With DFT-LDA, we obtain for a neutral Al vacancy (next to 12 Al, 1 Fe and 1 La) in LaFeAl11 (P-1, triclinic) (26 atoms/cell) a density of states within about 0.4 eV of the Fermi level of 0.473 states/eV per atom.
Calculations on a Sc substitutional in Ta (Im-3m, cubic) (1 out of 32) with DFT (r2SCAN) yield a density of states within about 0.4 eV of the Fermi level of 1.274 states/eV per atom.
Calculations on a neutral S vacancy (next to 1 Ta and 2 Zr) in TaZrS4 (P2/m, monoclinic) (24 atoms/cell) with DFT-LDA yield a density of states within about 0.4 eV of the Fermi level of 0.447 states/eV per atom.
With BEEF-vdW, we obtain for substitutional Sc on the Y site (next to 2 P, 1 S and 3 Se) in Y8P3Se4S (R-3m, rhombohedral) (1 out of 16) a density of states within about 0.4 eV of the Fermi level of 0.365 states/eV per atom.
With rev-vdW-DF2, we obtain for Ti6AuAs2 (P31m, trigonal) a density of states within about 0.4 eV of the Fermi level of 0.813 states/eV per atom.
Calculations on Co3Ni5Cu2 (P3m1) with PBEsol+SOC yield a density of states within about 0.4 eV of the Fermi level of 1.126 states/eV per atom, a largest spin moment on one atom of 1.715 μB and a largest orbital moment on one atom, in size of 0.074 μB.
With HSEsol, we obtain for a neutral Ru-on-P antisite in Ru3P2 (P-3m1, trigonal) (30 atoms/cell) a density of states within about 0.4 eV of the Fermi level of 0.392 states/eV per atom.
With TM, we obtain for CaCoO (P4_2/mmc, tetragonal) a density of states within about 0.4 eV of the Fermi level of 0.460 states/eV per atom, a spin polarisation near the Fermi level of -89.13 % and a largest spin moment on one atom of 1.180 μB.
With DFT (PBEsol), we obtain for substitutional Mn on the Sb site in Y8Sb3Te4S (R-3m, rhombohedral) (1 out of 6) a density of states within about 0.4 eV of the Fermi level of 0.538 states/eV per atom.
Calculations on a neutral Ti vacancy in TiAl6 (C2/m) (56-atom cell) with HISS yield a density of states within about 0.4 eV of the Fermi level of 0.428 states/eV per atom.
With r2SCAN+rVV10, we obtain for a neutral La vacancy in MgLa2Ni4Sb3 (P-4m2, tetragonal) (30 atoms/cell) a density of states within about 0.4 eV of the Fermi level of 0.579 states/eV per atom.
With vdW-DF-C09, we obtain for Pt2Si (I4/mmm, tetragonal) a density of states within about 0.4 eV of the Fermi level of 0.284 states/eV per atom.
With SCAN+rVV10, we obtain for substitutional Hg on the Ga site (4-fold site) in La2Pd4Ga3Si (C222, orthorhombic) (1 out of 9) a density of states within about 0.4 eV of the Fermi level of 0.525 states/eV per atom.
Calculations on the neutral In self-interstitial in MgIn8Bi6 (R-3, rhombohedral) (30 atoms/cell) with DFT (r2SCAN) yield a density of states within about 0.4 eV of the Fermi level of 0.412 states/eV per atom.
With DFT (PBEsol), we obtain for substitutional Al on the Ga site in LaRh2GaGe (I4mm, tetragonal) (1 out of 5) a density of states within about 0.4 eV of the Fermi level of 0.502 states/eV per atom.
Calculations on substitutional In on the Pd site in Rh7Pd (Fm-3m, cubic) (1 out of 4) with DFT (r2SCAN) yield a density of states within about 0.4 eV of the Fermi level of 1.420 states/eV per atom.
Calculations on In substituting for Ir in CaIrO3 (Cmcm) (1 in 6) with r2SCAN+rVV10 yield a density of states within about 0.4 eV of the Fermi level of 0.498 states/eV per atom.
Calculations on Ti3Mn4Cr (Im-3m, cubic) with DFT (PBEsol) yield a density of states within about 0.4 eV of the Fermi level of 0.822 states/eV per atom, a spin polarisation near the Fermi level of -19.21 %, a largest spin moment on one atom of 0.549 μB and an energy of mixing from Ti3Cr5 and Ti3Mn5 in the Im-3m structure of -79.97 meV/atom.
Calculations on substitutional Sc on the Ti site in corundum-type Ti2O3 (1 out of 16) with hybrid DFT (HSE06) (remark: doubtful: a missing or small moment may come from starting with too little spin, or none) yield a density of states within about 0.4 eV of the Fermi level of 0.075 states/eV per atom.
With optB88-vdW, we obtain for substitutional C on the B site (8-fold site) in CaW2B6 (Immm, orthorhombic) (1 out of 18) a density of states within about 0.4 eV of the Fermi level of 0.242 states/eV per atom.
With DFT (r2SCAN), we obtain for a neutral Co vacancy in FeCo8S8 (Fm-3m, cubic) (34 atoms/cell) a density of states within about 0.4 eV of the Fermi level of 0.463 states/eV per atom.
With OFR2, we obtain for ZrS (P4/nmm, tetragonal) a density of states within about 0.4 eV of the Fermi level of 0.605 states/eV per atom.
With DFT-LDA, we obtain for substitutional Ge on the Sb site (3-fold site) in BaSb3 (C2/m, monoclinic) (1 out of 24) a density of states within about 0.4 eV of the Fermi level of 0.198 states/eV per atom.
Calculations on substitutional Sb on the In site in PdIn (Pm-3m, cubic) (1 out of 16) with DFT (PBEsol) yield a density of states within about 0.4 eV of the Fermi level of 0.328 states/eV per atom.
With vdW-DF2, we obtain for Si2GeSn (Imm2, orthorhombic) a density of states within about 0.4 eV of the Fermi level of 0.056 states/eV per atom.
With AM05, we obtain for HfCr2 (Fd-3m) a density of states within about 0.4 eV of the Fermi level of 0.741 states/eV per atom.
With r2SCAN-L, we obtain for LaRhP (I4_1md, tetragonal) a density of states within about 0.4 eV of the Fermi level of 0.580 states/eV per atom.
With hybrid DFT (HSE06), we obtain for LaY4 (R-3m, rhombohedral) a density of states within about 0.4 eV of the Fermi level of 1.313 states/eV per atom.
Calculations on a neutral In vacancy in Ag4CuIn (P3m1, trigonal) (24 atoms/cell) with hybrid DFT (HSE06) yield a density of states within about 0.4 eV of the Fermi level of 0.263 states/eV per atom.
With r2SCAN+D3(BJ)-ATM, we obtain for Sr substituting for Ba in BaPtCu (P-6m2) (1 in 8) a density of states within about 0.4 eV of the Fermi level of 0.395 states/eV per atom.
Calculations on substitutional Sc on the Zr site (site 2 of 3) in Zr2S3 (R-3, rhombohedral) (1 out of 16) with AM05 yield a density of states within about 0.4 eV of the Fermi level of 0.445 states/eV per atom.
With DFT-LDA, we obtain for substitutional Pd on the Au site (next to 7 Ag, 3 Au and 2 Sn) in Au5Ag5Sn2 (C2/m, monoclinic) (1 out of 15) a density of states within about 0.4 eV of the Fermi level of 0.302 states/eV per atom.